| Formula | Symmetry | Method | Energy of mixing ΔE_mix (reference states: Cs2Sr2AsBi and Cs2Sr2PBi, both in space group P4mm) [meV atom⁻¹] |
|---|---|---|---|
| Cs4Sr4AsPBi2 | I4mm | r2SCAN+D3(BJ)+SOC | -0.132 |